We ran HSE12 on the K_Li defect in cubic Rb₂LiCdF₆ (Fm-3m) (substitution level 1/4) and found that its N(E) within ~0.4 eV of EF is 0.302 states/eV per atom.
We ran DFT (r2SCAN) on Zr substituting for Ta (site 1 of 2) in TiTa2NbC4 (P4mm) (1 in 8) and found that its N(E) within ~0.4 eV of EF is 0.301 states/eV per atom.
We ran r2SCAN+SOC on cubic CaYAuSn (F-43m) and found that its N(E) within ~0.4 eV of EF is 0.349 states/eV per atom.
We ran DFT (r2SCAN) on tetragonal MgSc₂Au (P4/mmm) and found that its N(E) within ~0.4 eV of EF is 0.595 states/eV per atom.
We ran vdW-DF-cx on cubic In₃S₄ (Fd-3m) and found that its N(E) within ~0.4 eV of EF is 0.335 states/eV per atom.
We ran HISS on the Zn_Y (q = 0) defect (14-fold site) in tetragonal Y₅Zn₂Bi (I4/mcm) (32 atoms per supercell) and found that its N(E) within ~0.4 eV of EF is 0.498 states/eV per atom.
We ran r2SCAN+SOC on Ti4GaGe7 (C2) and found that its N(E) within ~0.4 eV of EF is 0.272 states/eV per atom.
When monoclinic Sc₂InHf₂N₅ (C2/m) is calculated with DFT (r2SCAN), the N(E) within ~0.4 eV of EF is 0.224 states/eV per atom.